DFT results

Within r2SCAN+rVV10, one Kr atom in vitreous Y2Si2O7 (lowest-energy interstitial site of one cell, centre 2 Å from the nearest pristine host atom, shortest contact with the host Kr···O 2.89 Å, static configuration) (remark: a learned potential made the glass; bonds of the glass change) is found to have a highest harmonic vibrational wavenumber of the guest in the rigid glass of 140 cm⁻¹, a guest harm. vib. freq. (2nd highest, glass fixed) of 130 cm⁻¹ and a 3rd highest harmonic frequency from the guest-only partial Hessian of 80 cm⁻¹.
One Ar atom in vitreous GeSe (at one cell's bottleneck, in a ring of 8 Ge and 5 Se atoms, centred 1.97 Å from the nearest atom of the undisturbed glass, closest contact Ar to Se 2.93 Å, at the transition state) was studied in r2SCAN+rVV10 (remark: a learned potential made the glass; the top is approximate, as no saddle converged), where its highest harmonic vibrational wavenumber of the guest in the rigid glass equals 190 cm⁻¹ and its guest harm. vib. freq. (2nd highest, glass fixed) equals 160 cm⁻¹.
Within r2SCAN+rVV10, one triplet O2 molecule in vitreous MgSiO3 (site of lowest insertion energy in one supercell, nearest atom of the unperturbed glass 2.33 Å from its center, tightest contact O–O 2.63 Å, thermal motion neglected) (remark: a learned potential made the glass; the search can miss sites where the gas takes an electron or reacts) is found to have a highest harmonic vibrational wavenumber of the guest in the rigid glass of 1620 cm⁻¹, a guest harm. vib. freq. (2nd highest, glass fixed) of 220 cm⁻¹, a 3rd highest harmonic frequency from the guest-only partial Hessian of 220 cm⁻¹, a 4th highest guest harmonic frequency in the frozen-host approximation of 180 cm⁻¹, a 5th highest guest harmonic frequency in the frozen-host approximation of 110 cm⁻¹ and a 6th highest guest harmonic frequency in the frozen-host approximation of 80 cm⁻¹.
Within r2SCAN+rVV10, one N2 molecule in vitreous TiO2 (lowest-energy interstitial site of one cell, centre 2.24 Å from the nearest pristine host atom, shortest contact with the host N···Ti 2.36 Å, static configuration) (remark: a learned potential made the glass; bonds of the glass change) is found to have a highest harmonic vibrational wavenumber of the guest in the rigid glass of 2490 cm⁻¹, a guest harm. vib. freq. (2nd highest, glass fixed) of 410 cm⁻¹, a 3rd highest harmonic frequency from the guest-only partial Hessian of 250 cm⁻¹, a 4th highest guest harmonic frequency in the frozen-host approximation of 220 cm⁻¹, a 5th highest guest harmonic frequency in the frozen-host approximation of 190 cm⁻¹ and a 6th highest guest harmonic frequency in the frozen-host approximation of 190 cm⁻¹.